Cr3C2 (#167) | MACE-MPA-0 (machine-learned potential) (remark: without LO-TO splitting) | ω_max(Γ) 585 1/cm